| Formula | System | Functional | Remark | Impurity segregation energy with respect to a substitutional lattice site in bulk RuAl (negative if bound) [eV] |
|---|---|---|---|---|
| Si substituting for Ru at the Σ5 (310)[001] symmetric tilt grain boundary in CsCl-type RuAl | substituting for Ru 0.6 Å from the boundary plane, one solute atom per 0.84 nm² | DFT-r2SCAN | not checked against measurements | 0.19 |
| Ti substituting for Ru at the coincidence interface of RuAl(110) with N-terminated TiN(111) | substituting for Ru 0.6 Å from the interface plane, one solute atom per 1.64 nm², matched at 13:21 surface cells, rotated by 11.3°, TiN strained by 1.7% and -1.2% | DFT-r2SCAN | not checked against measurements; an idealized interface, with no sites tried inside the TiN | -2.50 |
| RuAl(110)/O-terminated α-quartz SiO2(0001) coincidence interface with Si substituted on Al sites | most open Al site, solute density 1/1.26 nm⁻², coincidence cell 10:6, twist 0°, ε(SiO2) = 1.1%, -1% | DFT-r2SCAN | not checked against measurements; an idealized interface, with no sites tried inside the SiO2; the partner has distorted; may not be fully relaxed; the host has moments that may be an artifact; the interface was relaxed in a higher electronic state | 0.15 |